r2SCAN+D4 gives Rh2HfS6 (space group P-31m) a formation energy of -0.82 eV per atom.
r2SCAN gives ordered AgBr0.5Cl1.5 (space group R-3m) a formation energy of -0.45 eV per atom.
PBE gives ordered Cs1.4Rb0.6Se (space group I-4m2) a formation energy of -1.07 eV per atom.
r2SCAN+rVV10 predicts that Ba3Mn2O5Br (space group P4/mmm) has a formation energy of -2.62 eV per atom.